First-principles data

With r2SCAN, we obtain for an O atom (bonded to 2 In and 1 Ga; 3.11 Å from the defect) at an O vacancy holding one H (charge +1; as H on metal; the missing O was bonded to 1 In, 1 Ga and 2 Zn; nearest metals Ga at 2.0 Å, Zn at 2.2 Å, Zn at 2.4 Å, In at 3.0 Å and Ga at 3.1 Å) in am-InGaZnO4 (remark: not checked against measurements; a learned potential made the glass; without the cell's charged background, about 0.2 eV higher per unit of positive charge; with the core hole its sign may differ) an initial-state O 1s binding-energy shift (relative to its element's mean in the defect-free film) of -0.25 eV and an initial-state O 1s binding-energy shift (relative to the same atom without the defect) of 0.01 eV.